B3LYP-D4/C-PCM run on aqueous cleavage of the Si-H bond of Si(SiH3)3-H (a cluster model of silicon) by acid hydrolysis with H3O⁺, with 3 extra water molecules treated explicitly, 1 mol L⁻¹ etchant, direct pathway involving no adduct (remark: this method missed its lab check; probably too high, as the hydronium must stay beside the bond) finished: increase in Gibbs energy at 25 °C across the pair of points setting the barrier in ωB97M-V = 141.8 kJ/mol
r2SCAN+rVV10 run on H-containing amorphous SiOCN (11 at.% H, simulated as Si40O40N18C10H14), reaction Si-O + HF → Si-F + H-O of one molecule with one Si-O bond, one site selected for low final-state energy, d(Si–O) = 1.64 Å, ∠Si–O–Si = 144°, attacked Si with 3 O and 1 C neighbors, leaving O with 2 Si (remark: not checked against measurements; the glass is a bond-switching model) finished: pre-reactive complex energy relative to the separated reactants (free molecule and empty glass) = 0.33 eV
DD-PBE0 + transition-state theory with r2SCAN prefactors run on oxygen vacancy in 2:3:1 amorphous In-Ga-Zn oxide (In:Ga:Zn cation ratio), sample #7, 174 atoms (remark: a learned potential made the glass; not checked against measurements; a lower path may be missing) finished: log10 D (cm²/s) at 100 °C, EF at the CBM, with trapping in charge state 0 = -28.2, log10 D (cm²/s) at 200 °C, EF at the CBM, with trapping in charge state 0 = -22.5, log10 D (cm²/s) at 300 °C, EF at the CBM, with trapping in charge state 0 = -18.7, log10 D (cm²/s) at 400 °C, EF at the CBM, with trapping in charge state 0 = -15.9
r²SCAN run on wurtzite GaN in P63mc, Se on the N site (Se_N) finished: shortest Se–Ga bond length, q = +1 = 2.29 angstrom, magnitude of the Se displacement from its lattice site for defect charge +1 = 0.06 angstrom
r2SCAN+rVV10//rev-vdW-DF2 run on CH3N(C)CH3 on W(110) (remark: the same calculation in rev-vdW-DF2 missed its lab check) finished: E_f [CH4(g)/NH3(g)/H2(g) reference] = 1.84 eV
HSE run on HfZrO4 in P-1, W on the Hf site (W_Hf), atomically ordered alloy (remark: a charge may not be stable; the carriers may be the host's own) finished: lowest value of q among the stable charge states = -2 e
rev-vdW-DF2//r2SCAN+rVV10 run on pristine amorphous HfO2 surface, reaction Hf* + 2 BBr3(g) → [2 B in Hf's place, with 2 Br adsorbed]* + HfBr4(g) at a top Hf atom (originally bonded to 5 O), 1.19 nm² surface cell (remark: not checked against measurements; one patch of a glass that a learned potential made; the new atom lies far from the old one's site) finished: conversion reaction energy = -4.38 eV
HSE run on Ga-doped wurtzite Al0.75Sc0.25N with Ga on 16.7% of cation sites, fully relaxed, single Al28Sc12Ga8N48 SQS finished: stiffened longitudinal acoustic velocity along c = 8.83 km s⁻¹
ωB97M-V//ωB97X-D3(BJ) run on the gas-phase dissociation Hf(MeCp)Me(OMe)⁺ → Hf(MeCp)Me + OCH3⁺ (rearranged) (remark: not checked against measurements; spin-contaminated) finished: dissociation energy D_0 = 6.65 eV
PBEsol on r2SCAN+rVV10 geometries run on a free-standing (01-11) film of 6 cation layers cut from hexagonal (P-3m1) La2O3, indexed on a 3.9 × 3.9 × 6.1 Å cell, 2×1 cell, with 3 H2O taken up on each face per 55 Å² cell (remark: not checked against measurements; sensitive to the arrangement of H) finished: absolute value of the vacuum-level discontinuity across the film = 0.00 eV
HSE run on Cu substituting for Si at the Σ5 (001) twist grain boundary in diamond-cubic Si, in charge state 0, with 1.48 nm² of boundary area per solute atom (remark: not checked against measurements) finished: energy change on moving the solute from a substitutional site in bulk Si to the most stable segregation site = -1.21 eV
r²SCAN run on Ti at the coincidence interface of Ru(0001) with Ti(0001), substituting on the most open Ru site, one solute atom per 1.01 nm², matched at 16:13 surface cells, rotated by 13.9°, Ti strained by 2.2% and 2.2% (remark: not checked against measurements; an idealized interface, with no sites tried inside the Ti) finished: segregation energy relative to a substitutional site in bulk Ru (negative = favorable segregation) = 0.32 eV
HSE run on cubic BAs, vacant As site (Va_As), most stable configuration of each charge state (remark: the same atoms are lower as another defect; not checked against measurements) finished: isotropic elastic dipole in charge state +1 with the Fermi level at the VBM (positive for lattice expansion) = -1.1 eV
transition-state theory on optB88-vdW//r2SCAN+rVV10 run on model native oxide of W: a-WO3, 4.1 OH nm⁻², MoCl5 adsorbed, 1.46 nm² supercell (remark: not checked against measurements; one patch of a glass that a learned potential made) finished: Arrhenius activation energy for molecular desorption (250 °C) = 1.34 eV, log10 of the molecular desorption rate constant in s⁻¹ at 150 °C = 2.2, log10 of the molecular desorption rate constant in s⁻¹ at 250 °C = 5.3, log10 of the molecular desorption rate constant in s⁻¹ at 350 °C = 7.3, log10 of the molecular desorption rate constant in s⁻¹ at 450 °C = 8.8
rev-vdW-DF2 run on dissociation of adsorbed MoBr2 into MoBr* and Br* on Si-terminated Mo3Si(110) finished: transition-state Mo–Br bond length for the bond being broken = 3.88 angstrom, magnitude of the imaginary vibrational wavenumber at the saddle point, slab kept rigid = 37 cm-1, net adsorbate charge at the transition state from Bader analysis = -0.40 e, change in forward activation energy on including zero-point energy = -0.01 eV
ωB97X-D3(BJ) run on gas-phase abstraction reaction of SiH2(CH3)2 with OH to give SiH(CH3)2 and H2O finished: d(Si-H) for the reacting bond of reactant 1 = 1.49 angstrom, Mayer bond order of the reacting Si-H bond in the first reactant = 0.95, Hirshfeld stockholder charge of the first reactant's silicon atom = 0.34 e
ωB97M-V//ωB97X-D3(BJ) run on the gas-phase dissociation Ta(NtBu)(NMe2)⁺ → Ta(NtBu)⁺ + NMe2 (remark: not checked against measurements; a ground state's spin is unsure; spin-contaminated) finished: dissociation energy D_0 = 4.43 eV
HSE06 on r2SCAN geometries run on amorphous In-Ga-Zn oxide (In:Ga:Zn = 1:1:4), Ga atom (with a share of the trapped electrons; neighbours O at 1.84, 1.92 and 1.95 Å; nearest metal Zn at 2.35 Å; 2.82 Å from the defect) at interstitial H (charge -1; as a hydroxyl; nearest metals Zn at 2.3 Å, In at 2.6 Å, Ga at 2.7 Å, In at 2.8 Å and Ga at 2.8 Å) (remark: such values missed their lab check; a learned potential made the glass; it may ionize in a larger cell; metals trap two of the electrons, and in HSE06 such forms are almost never as stable as charge +1) finished: quadrupole interaction constant C_Q of the ⁷¹Ga nucleus = -25.7 MHz, ηQ = 0.38
rev-vdW-DF2 run on TaCp(CO)4 adsorbed on Si-terminated TaSi2(10-12) (remark: this method missed its lab check; the surface itself rearranges) finished: adsorption energy, with more negative values meaning stronger binding = -1.18 eV, formation energy relative to Ta(s), CH4(g), H2O(g) and H2(g) = 11.79 eV
binary-encounter-Bethe (BEB) theory on Hartree-Fock orbitals with an ωB97M-V threshold run on gaseous HfMeF3, name: trifluoro(methyl)hafnium (remark: not checked against measurements; Hartree-Fock's electronic state may differ from DFT's) finished: kiz (Maxwellian, Te = 2 eV) = 7.4e-17 m³/s, kiz (Maxwellian, Te = 3 eV) = 7.7e-16 m³/s, kiz (Maxwellian, Te = 5 eV) = 6.6e-15 m³/s, kiz (Maxwellian, Te = 10 eV) = 4.4e-14 m³/s
a collision-limit estimate on CCSD(T)//PBE0-D3(BJ) run on the gas-phase reaction GaH2(NiPr2) → GaH2 + NiPr2 (remark: not checked against measurements) finished: log10 of an upper bound on the high-pressure rate constant in s⁻¹ at 200 °C = -18.6, log10 of an upper bound on the high-pressure rate constant in s⁻¹ at 300 °C = -12.1, log10 of an upper bound on the high-pressure rate constant in s⁻¹ at 400 °C = -7.5
LC-ωPBE-D3(BJ)/SMD//B3LYP-D4 run on the aqueous cleavage of the Si-Si bond of SiH2(OH)-SiH(SiH3)2 (a cluster model of silicon) by F⁻, 3 further explicit waters, etchant at 1 mol/L, associative path (remark: this method missed its lab check) finished: ΔG of the reactant complex vs. separated reactants (25 °C) = 24.7 kJ/mol, relative Gibbs energy of TS1 (Si-F formation, 25 °C, separated reactants taken as zero) = 45.2 kJ/mol, G_rel of the 1st intermediate (adduct, T = 25 °C, referenced to separated reactants) = 38.3 kJ/mol, relative Gibbs energy ΔG of INT2 (bond cleaved, incoming group bound to the central atom, 25 °C, separated reactants as zero) = 46.6 kJ/mol, ΔG‡ for H transfer via TS3 measured from the separated reactants at 25 °C = 53.4 kJ/mol, G(product complex) − G(separated reactants) at 25 °C = -39.0 kJ/mol
GGA-PBEsol run on amorphous SiO2 with 4.1 OH per nm², band of the Si-H stretch of SiH3 bonded to O (the lower in wavenumber of 2 such; one mode per cell) at the reacting site after the step O-H* + SiH3(NiPr2) → O-SiH3* + HNiPr2, 1.5 nm² cell (remark: not checked against measurements; one small patch, and a learned potential made the glass; the product may have lower forms; rough, from few k-points) finished: in-plane IR intensity per cell (x + y) = 480 km/mol
LAK on r2SCAN geometries run on amorphous form of In2O3, O atom (bonded to 4 In at 2.11 to 2.28 Å), quenched, defect-free, sample ID 3 (remark: such values missed their lab check; a learned potential made the glass) finished: ¹⁷O C_Q = 1.76 MHz
r2SCAN+rVV10//rev-vdW-DF2 run on BC adsorbed on Al/Sc-terminated Al3Sc(111) (remark: the same calculation in rev-vdW-DF2 missed its lab check) finished: E_f [BH3(g)/CH4(g)/H2(g) reference] = 0.73 eV
PBEsol on HSE06 geometries run on monoclinic ZrO2 in P21/c, Fe on the Zr site (Fe_Zr), charge +2, spin 3, about C1 symmetry, nucleus: O with 1 Fe at 2.06 Å and 3 Zr at 2.12 to 2.24 Å, 2.06 Å from the atom with the most spin (remark: not a gapped ground state in this method) finished: ¹⁷O A_iso = -11.0 MHz, ¹⁷O dipolar hyperfine coupling T (A∥ = a_iso + 2T) = -2.46 MHz, oxygen-17 quadrupole coupling constant (QCC) = -1.80 MHz, Voronoi atomic spin population ρ = 0.129 electrons
DD-r2SCAN run on zinc-blende SiGe, Cd on the Si site (Cd_Si), ordered compound, not a random alloy, M_tot(q = 0) = 2 μB, M_tot(q = -1) = 1 μB (remark: the spin is unsure) finished: acceptor level (0/-1) above Ev = 0.28 eV, acceptor level (0/-1) below Ec = 0.82 eV
HSE run on InGaZnO4 in P2/m, Al–Zn defect pair (Al_Ga–Zn_Ga), Ga and Zn ordered in rows, charge 0, spin 1/2, about Cs symmetry, nucleus: Al with 5 O at 1.81 to 1.93 Å, part of the defect, 1.84 Å from the atom with the most spin (remark: the isotropic part lacks core polarization) finished: smallest-magnitude principal value of the ²⁷Al hyperfine tensor = -24.0 MHz, aluminum-27 A-tensor principal value ranked second by magnitude = -26.9 MHz, largest-magnitude principal value of the ²⁷Al hyperfine tensor = -27.1 MHz
PBE0-D3(BJ)//ωB97X-D3(BJ) run on reaction ReF5(g) + e⁻ → ReF4⁺(g) + F(g) + 2e⁻ (remark: not checked against measurements) finished: minimum energy thermochemically required for the reaction at 0 K = 13.72 eV
r²SCAN run on amorphous In-Ga-Zn-O (In:Ga:Zn = 3:1:1), In atom (bonded to 5 O at 2.06 to 2.17 Å), quenched, defect-free, sample ID 4 (remark: such values missed their lab check, which had only other elements; a learned potential made the glass) finished: ¹¹⁵In NQCC (C_Q) = 132 MHz, ηQ = 0.42
CCSD(T)//PBE0-D3(BJ) run on gas-phase reaction IrF6 → IrF5 + F (remark: not checked against measurements) finished: ΔHr(T = 298 K) = 293.1 kJ/mol
r2SCAN+rVV10 run on non-crystalline Al2O3 with 7.2 surface OH groups per square nanometer, reaction HexSH → C6H13S* + H* (by S-H scission; HexSH = hexanethiol), 1.11 nm² supercell (remark: this method missed its lab check on barriers; one patch of a glass that a learned potential made; the slab has a lower form) finished: transition-state energy relative to the separated reactants = -0.39 eV